Calculated properties

* Hf2ZrCoCu2Al3 [Amm2, #38]: PBEsol+DMFT max. long-lived d moment (PM state) 0.128 μB, largest instantaneous d-electron local moment 1.388 μB, QP mass enhancement 1.069
* NiSiP2 [P3m1], Sn substituting for Si, 25% Sn: PBEsol+DMFT max. long-lived d moment (PM state) 0.083 μB, largest instantaneous d-electron local moment 1.020 μB
* Ta4FeCu intermetallic [P4/mcc, #124]: PBEsol+DMFT max. long-lived d moment (PM state) 0.308 μB, largest instantaneous d-electron local moment 1.748 μB
* Ir4Co5, (110) film, about 11 Å thick ({100} on the underlying cubic axes): PBEsol+DMFT max. long-lived d moment (PM state) 0.801 μB, largest instantaneous d-electron local moment 1.659 μB, QP mass enhancement 1.718
* magnesium iron phosphide (Mg2Fe3P) [R-3m, #166], Mg(Fe)^{0} defect, 24-atom supercell: PBEsol+DMFT (remark: not the ground state) max. long-lived d moment (PM state) 1.489 μB, largest instantaneous d-electron local moment 2.139 μB
* NiGeO3 [R-3, #148], (11-20) face, 9.9 Å thick: PBEsol+DMFT max. long-lived d moment (PM state) 1.914 μB, largest instantaneous d-electron local moment 1.942 μB
* TiCo2Al [P4/mmm], Nb substituting for Ti, 1 in 8: PBEsol+DMFT max. long-lived d moment (PM state) 0.316 μB, largest instantaneous d-electron local moment 1.719 μB
* MnOF2 [P21/c]: PBEsol+DMFT max. long-lived d moment (PM state) 4.698 μB, largest instantaneous d-electron local moment 4.734 μB
* manganese cobalt germanide (Mn2CoGe) [P4/mmm, #123], N(i)^{0} defect, 32-atom supercell: PBEsol+DMFT max. long-lived d moment (PM state) 2.515 μB, largest instantaneous d-electron local moment 2.951 μB
* Ti5Co6Ni intermetallic [C2/m, #12], Co(Ti)^{0} defect (site 1 of 3), 24-atom supercell: PBEsol+DMFT max. long-lived d moment (PM state) 1.181 μB, largest instantaneous d-electron local moment 1.673 μB
* NaFeF3 [Pnma], (100) surface, 8.5 Å film: PBEsol+DMFT max. long-lived d moment (PM state) 3.919 μB, largest instantaneous d-electron local moment 3.929 μB
* copper niobium oxide (Cu3Nb2O8) [P-1, #2], Be(Cu) defect (site 1 of 2), site fraction 1/6: PBEsol+DMFT (remark: not the ground state) max. long-lived d moment (PM state) 0.920 μB, largest instantaneous d-electron local moment 0.976 μB
* cobalt aluminum silicide (Co3Al2Si) [P4/mmm, #123], (1 1 0) face, 7.9 Å thick: PBEsol+DMFT max. long-lived d moment (PM state) 0.321 μB, largest instantaneous d-electron local moment 1.389 μB, QP mass enhancement 1.487
* FeAl2 intermetallic [Fd-3m, #227], V(Al)^{0} defect (12-fold site), 24-atom supercell: PBEsol+DMFT max. long-lived d moment (PM state) 0.526 μB, largest instantaneous d-electron local moment 1.801 μB
* A15 Nb3Al [Pm-3n], Pt substituting for Al, 25% Pt: PBEsol+DMFT max. long-lived d moment (PM state) 0.130 μB, largest instantaneous d-electron local moment 1.745 μB
* stannite copper zinc germanium selenide, Cr(Ge) defect, site fraction 1/4: PBEsol+DMFT max. long-lived d moment (PM state) 3.199 μB, largest instantaneous d-electron local moment 3.484 μB